* YRh2GaSi (P4/nmm), (100) surface, 6.1 Å film: PBEsol γ_surf 1.70 J/m²
* LaTaO₄(101) surface (I4₁/a), 9.7 Å slab: vdW-DF2 (remark: doubtful: it includes the strain energy of another functional's geometry) γ_surf 1.05 J/m²
* La₃NiSi₃(010) surface (Imm2), 10.8 Å slab: PBEsol γ_surf 1.42 J/m²
* HfZrCoNi(110) surface (Amm2), 3.8 Å slab: HSE06 (remark: doubtful: it includes the strain energy of another functional's geometry) γ_surf 2.02 J/m²
* MoP2 (Cmc21), (100) surface, 4.7 Å film: HSE06 (remark: doubtful: it includes the strain energy of another functional's geometry) γ_surf 2.57 J/m²
* LaAg₂Al₂(100) surface (P4/nmm), 13.2 Å slab: PBEsol γ_surf 1.25 J/m²
* Ti₂Ga₃(100) surface (P4/m), 21.7 Å slab: HSE06 (remark: doubtful: it includes the strain energy of another functional's geometry) γ_surf 1.73 J/m²
* Ir₂PtGe₄(001) surface (C2/m), 5.6 Å slab: PBEsol γ_surf 1.46 J/m²